Calculations on Ti2WGe6 in C222 (-3% biaxial strain in the (001) plane) with MACE-MPA-0 (machine-learned potential) yield a V/N of 15.1 A^3/atom.